Simulation summary

Formula; Space group; Case; Method; Remark; Ionisation energy [eV]
tetragonal palladium(II) oxychloride (001) surface; I41/amd, no. 141; half a plane of Pd termination above Cl, from the bulk band edges; HSE06; -; 8.07
monoclinic thallium dihydrogen phosphate (10-2) surface; P21/c, no. 14; half a plane of Tl2H termination above O, from the bulk band edges; r2SCAN; -; 6.17
tetragonal BaHo2PdO5 (110) surface; P4/mbm, no. 127; half a plane of Ba2O2 termination above Ho, from the bulk band edges; r2SCAN; 4f levels left out; 3.28
Sm(NH2SO3)3·2H2O; P-1; (010) surface, ending in 3 H over NH2O, from the bulk band edges; r2SCAN+rVV10; 4f levels left out; 7.26
orthorhombic Rb2PtS2 (010) surface; Immm, no. 71; S termination above Rb2Pt, from the bulk band edges; r2SCAN+rVV10; -; 4.56
monoclinic Cu2ZnSiTe2Se2 (001) surface; C2, no. 5; half a plane of Zn termination above Te, from the bulk band edges; r2SCAN; -; 4.92
monoclinic dithallium tritelluride (100) surface; C2/c, no. 15; half a plane of Te termination above Tl, from the bulk band edges; HSE06; -; 4.76
InGeTe3; P-31m; (10-11) surface, ending in Te over In, from the bulk band edges; HSE06; -; 5.61
orthorhombic BaBi2O6 (111) surface; Fddd, no. 70; O termination above Ba, from the bulk band edges; HSE06; -; 7.64
rhombohedral CdAlAsSe (11-20) surface; R3m, no. 160; CdAlAsSe termination above CdAlAsSe, from the bulk band edges; HSE06; -; 5.93
La2O2(CN2); P-3m1; (0001) surface, ending in O over La, from the bulk band edges; r2SCAN; -; 5.50
Cs3SbS4·H2O; P21/c; (100) surface, ending in S over Cs, from the bulk band edges; HSE06; -; 5.78
tetragonal MgZnSi2As4 (001) surface; I-4, no. 82; half a plane of As termination above MgSi, from the bulk band edges; HSE06; -; 5.67
Rb3Au3Sb2; R-3m; (01-15) surface, ending in half a plane of Au over Sb, from the bulk band edges; r2SCAN+rVV10; -; 3.59
tetragonal Zn2OSe (110) surface; I-42d, no. 122; Zn termination above OSe, from the bulk band edges; r2SCAN; -; 5.91
monoclinic Sr2LaSbO6 (001) surface; P21/c, no. 14; O termination above 2 Sr, O, 2 O, LaSb, 2 O, O, 2 Sr, O and O, from the bulk band edges; r2SCAN; -; 4.44